Relaxed structures from a DFT study of the reaction H2* + Cl* → HCl* + H* on Si-terminated tetragonal MoSi2(112) precovered with 8.1 Cl per nm²

They can include metastable forms and reference structures, such as a clean host or a free molecule. Learned potentials proposed many of the starting structures, and made any amorphous part.

A slab (Cl10Mo24Si60), relaxed in rev-vdW-DF2 with the first 48 atoms held:
94
Lattice="12.8556 0 0 -3.222 9.6417 0 0 0 25" pbc="T T F"
Si 3.178 3.18 6
Si 9.606 3.18 6
Si -0.039 6.394 6
Si 6.389 6.394 6
Si 3.172 9.608 6
Si 9.6 9.608 6
Si 5.609 2.397 6.673
Si 12.036 2.397 6.673
Si 2.392 5.611 6.673
Si 8.82 5.611 6.673
Si -0.825 8.825 6.673
Si 5.603 8.825 6.673
Mo 1.581 1.583 7.321
Mo 8.009 1.583 7.321
Mo 4.793 4.797 7.321
Mo 11.22 4.797 7.321
Mo 1.576 8.011 7.321
Mo 8.004 8.011 7.321
Si 3.982 0.769 7.968
Si 10.41 0.769 7.968
Si 0.765 3.983 7.968
Si 7.193 3.983 7.968
Si 3.977 7.197 7.968
Si 10.404 7.197 7.968
Si 3.196 3.199 8.641
Si 9.624 3.199 8.641
Si -0.02 6.413 8.641
Si 6.407 6.413 8.641
Si 3.191 9.627 8.641
Si 9.619 9.627 8.641
Mo 5.597 2.385 9.289
Mo 12.024 2.385 9.289
Mo 2.38 5.599 9.289
Mo 8.808 5.599 9.289
Mo -0.836 8.813 9.289
Mo 5.591 8.813 9.289
Si 1.57 1.571 9.937
Si 7.997 1.571 9.937
Si 4.781 4.785 9.937
Si 11.209 4.785 9.937
Si 1.564 7.999 9.937
Si 7.992 7.999 9.937
Si 4 0.787 10.609
Si 10.428 0.787 10.609
Si 0.784 4.001 10.609
Si 7.212 4.001 10.609
Si 3.995 7.215 10.609
Si 10.423 7.215 10.609
Mo 3.197 3.193 11.248
Mo 9.625 3.193 11.248
Mo -0.028 6.399 11.23
Mo 6.401 6.399 11.23
Mo 3.173 9.619 11.23
Mo 9.6 9.618 11.23
Si 5.609 2.394 11.858
Si 12.036 2.394 11.858
Si 2.403 5.639 11.869
Si 8.831 5.639 11.869
Si -0.817 8.816 11.982
Si 5.61 8.815 11.983
Si 1.582 1.578 12.732
Si 8.01 1.577 12.732
Si 4.803 4.794 12.758
Si 11.229 4.792 12.761
Si 1.566 8.014 12.77
Si 7.994 8.015 12.768
Mo 0.797 4.013 13.114
Mo 7.224 4.013 13.115
Mo 4.029 0.828 13.178
Mo 10.456 0.827 13.178
Mo 4.013 7.22 13.183
Mo 10.441 7.221 13.183
Si 3.164 3.175 13.803
Si 9.589 3.172 13.804
Si -0.001 6.37 13.808
Si 6.429 6.371 13.808
Si 3.187 9.615 13.791
Si 9.615 9.617 13.791
Si -0.677 2.399 14.446
Si 5.745 2.402 14.446
Si 2.495 5.596 14.484
Si 8.926 5.595 14.483
Si -1.663 7.976 15.443
Si 4.764 7.976 15.442
Cl -0.093 9.627 15.453
Cl 6.337 9.624 15.452
Cl -0.758 2.571 16.515
Cl 5.664 2.577 16.515
Cl 2.431 5.325 16.551
Cl 8.856 5.32 16.55
Cl -0.679 6.68 16.78
Cl 5.745 6.685 16.786
Cl 3.398 8.88 16.772
Cl 9.829 8.872 16.776
